rev-vdW-DF2 predicts that the reaction CO* → C* + O* on Al-terminated γ-TiAl(110) precovered with 13.9 N per nm² (1.37 nm² cell) (remark: the layer has a lower arrangement that the search missed; the saddle has no imaginary mode on a rigid slab; the surface itself rearranges; the layer rearranges into a lower form than its reference; may include a further rebuilding of the surface) has a r(C···O) of the scissile bond in the transition structure of 1.66 Å and a zero-point vibrational energy correction to the forward reaction barrier of -0.03 eV.

rev-vdW-DF2 gives the reaction dmap* → CH3CHCH2N(CH3)CH3* + O* on Al/Cu-terminated θ-CuAl2(101) (dmap: 1-dimethylamino-2-propoxide) (remark: the barrier may be too low, as DFT didn't follow the whole path) a r(C···O) of the scissile bond in the transition structure of 2.32 Å, a magnitude of the TS imaginary frequency with the slab atoms held fixed of 57 cm⁻¹, a total net Bader charge of the adsorbed species in the TS geometry of -1.53 e and a zero-point vibrational energy correction to the forward reaction barrier of -0.16 eV.

rev-vdW-DF2 predicts that HCOOH* → HCO* + OH* on the Ru(0001) surface with 1.3 (Cp) nm⁻² preadsorbed (1.59 nm² cell) has a r(C···O) of the scissile bond in the transition structure of 1.97 Å, a magnitude of the TS imaginary frequency with the slab atoms held fixed of 276 cm⁻¹, a total net Bader charge of the adsorbed species in the TS geometry of -0.80 e and a zero-point vibrational energy correction to the forward reaction barrier of -0.05 eV.

rev-vdW-DF2 gives the dissociation of adsorbed CH3C(CH)O into adsorbed CH3CCH and O on the Co/Si-terminated CoSi2(110) surface a r(C···O) of the scissile bond in the transition structure of 1.74 Å, a magnitude of the TS imaginary frequency with the slab atoms held fixed of 363 cm⁻¹, a total net Bader charge of the adsorbed species in the TS geometry of -2.03 e and a zero-point vibrational energy correction to the forward reaction barrier of -0.06 eV.

rev-vdW-DF2 gives the dissociation of adsorbed HCHO into adsorbed CH2 and O on the Hf/N-terminated HfN(100) surface a r(C···O) of the scissile bond in the transition structure of 2.14 Å, a magnitude of the TS imaginary frequency with the slab atoms held fixed of 344 cm⁻¹, a total net Bader charge of the adsorbed species in the TS geometry of -1.44 e and a zero-point vibrational energy correction to the forward reaction barrier of -0.07 eV.

rev-vdW-DF2 predicts that CO* → C* + O* on mixed Al/Co-terminated CoAl(110) with 6.6 CO/nm² preadsorbed (0.91 nm² cell) (remark: the layer rearranges into a higher form than its reference, and a lower one may exist) has a r(C···O) of the scissile bond in the transition structure of 1.75 Å, a magnitude of the TS imaginary frequency with the slab atoms held fixed of 429 cm⁻¹, a total net Bader charge of the adsorbed species in the TS geometry of -2.13 e and a zero-point vibrational energy correction to the forward reaction barrier of -0.07 eV.

rev-vdW-DF2 gives the surface reaction CH2CH(CH2)O_ads → CH2CHCH2_ads + O_ads on single-crystal Pt(111) a r(C···O) of the scissile bond in the transition structure of 1.93 Å, a magnitude of the TS imaginary frequency with the slab atoms held fixed of 428 cm⁻¹, a total net Bader charge of the adsorbed species in the TS geometry of -0.46 e and a zero-point vibrational energy correction to the forward reaction barrier of -0.06 eV.

rev-vdW-DF2 predicts that the reaction CF3C(O)2CHC(CF3)O* → hfac* + O* on Rh(100) (hfac: hexafluoroacetylacetonate) (remark: the barrier may be too low, as DFT didn't follow the whole path) has a r(C···O) of the scissile bond in the transition structure of 2.13 Å, a magnitude of the TS imaginary frequency with the slab atoms held fixed of 127 cm⁻¹, a total net Bader charge of the adsorbed species in the TS geometry of -1.54 e and a zero-point vibrational energy correction to the forward reaction barrier of -0.05 eV.